According to PBEsol with the coupling to phonons, TiVC2 (R-3m) has a linear specific heat coefficient of 5.29 mJ/(mol K²).

At the r2SCAN with the coupling to phonons level, In4As3S (#121) shows a linear specific heat coefficient at the r2SCAN level of 6.85 mJ/(mol K²).

At the Boltzmann equation in PET-MAD, on a structure that the potential relaxed and DFT didn't level, CdO (#216) (temperature: 300) shows a coherence (tunnelling) conductivity normalised to total κL at room temperature (BTE, MLIP force constants) of 1.82 %, a four-phonon scattering fraction for heat-carrying phonons at room temperature (BTE, MLIP) of 18.1 %, a MLIP-BTE mean free path Λ50 at 50% thermal conductivity accumulation at room temperature of 30.2 nm, an a-axis lattice thermal conductivity at room temperature (BTE, machine-learned potential) of 14.69 W m-1 K-1, a MLIP-based phonon thermal conductivity in the b direction at room temperature from Boltzmann transport theory of 14.69 W m-1 K-1 and a κL along c at room temperature (MLIP-BTE) of 14.69 W m-1 K-1.

According to r2SCAN, Fe2Co3Si (#65) has a formation energy per atom of -0.3 eV/atom.

At the r2SCAN+rVV10 level, a (10-12)-oriented RbHfSe2 surface (#164) shows a γ_surf of 0.5 J m-2.

According to phonons alone in r2SCAN, at 300 K, CuIn2Se4 (#227) (spin-orbit: if heavy) has an electron-phonon resistivity ρe-ph at room temperature of 44.92 uOhm cm and a conduction-electron mean free path at room temperature calculated with r2SCAN plus any correction for spin-orbit interaction of 7.3 nm.

At the r2SCAN level, Y2HfN3 (Immm) shows a ρ of 8.22 g/cm3, an E_hull (compound itself excluded from the hull) of 22 meV atom⁻¹, a cohesive energy (E_coh) of 6.79 eV/atom and an electronic density of states at the Fermi level N(EF) of 0.18 per eV per atom.

At the r2SCAN level, Ti3B4 (#71) shows a transport spin polarization (negative if minority spins dominate) of 0.00 %, a smallest principal value of the plasma frequency tensor of 3.19 eV, a largest principal plasma frequency of 5.16 eV, a ρλ product of 14.2 10⁻¹⁶ Ω m², a ρλ figure of merit along the optimum axis of 8.6 10⁻¹⁶ Ω m² and a ρ × λ (worst-case axis) of 21.5 10⁻¹⁶ Ω m².

According to r2SCAN+U, quasi-harmonic to first order, murdochite-type Ni6MnO8 (#225) has an αV/3 (300 K, r2SCAN+U) of 9.1 ppm/°C, an average linear CTE (300–1000 K, r2SCAN+U) of 10.7 ppm/°C, a thermodynamic Grüneisen parameter at room temperature from r2SCAN with a Hubbard U correction of 1.47 and an αK_T at room temperature from r²SCAN+U of 4.89 MPa/K.

At the r2SCAN level, perovskite CaZrS3 (Pnma) shows a G of 41 GPa and a tensile modulus of 104 GPa.

At the Boltzmann equation in PET-OMat, on a structure that the potential relaxed and DFT didn't level, PrZnSbO (#129) (temperature: 300) shows an average lattice thermal conductivity at room temperature from the Boltzmann transport equation with a machine-learned potential of 2.32 W m-1 K-1, a lattice thermal conductivity (LTC) along the highest-LTC direction, MLFF-based BTE, 300 K of 3.08 W m-1 K-1, a MLIP-BTE phonon thermal conductivity at room temperature, minimised over all directions of 0.78 W m-1 K-1, a highest-to-lowest directional ratio of lattice thermal conductivity κl at room temperature obtained by solving the BTE with a machine learning potential (MLP) of 3.96, a directionally averaged lattice thermal conductivity κL of the isotopically pure crystal at room temperature from the phonon BTE with an ML potential of 2.32 W m-1 K-1 and a mean ratio of phonon linewidth to phonon frequency at room temperature from the Boltzmann equation with MLIP force constants of 3.66 %.

At the r2SCAN+rVV10 level, the (11-1) surface of Na2C2O4 (P21/c) shows an ionization energy of 6.1 eV.